Cs2PdCl4 in P4/mmm
functional: MACE-MPA-0 (machine-learned potential)
formation energy from the elements: -1.5 eV per atom

KRbSn2O3 in R-3m, (0001) in-plane biaxial strain of +1.6%
functional: DFT (LDA)
lowest optical phonon frequency at Γ (imaginary shown as negative): -83.32 cm⁻¹

Sn2Ge3Si3 in Cm
functional: DFT-PBEsol
formation energy from the elements: 0.1 eV per atom

WMoS2Se2 in Pm, (001) in-plane biaxial strain of -4.5%
functional: GLLB-SC
remark: doubtful
electron effective mass m*: 0.42 m_e